First-principles data

Q: What does r2SCAN+rVV10 give for bis(cyclopentadienyl)cobalt adsorbed on methylated amorphous SiO2 (a model of SiOCH), with 2.8 Si-CH3 and 1.4 OH per nm² (1.45 nm² cell) (remark: one patch of a glass that a learned potential made; the slab may have a lower form)?
A: The closest Co···H contact, Co of the molecule to H of the surface is 2.72 Å and the sum of the Bader net atomic charges over the adsorbed molecule is 0.03 e.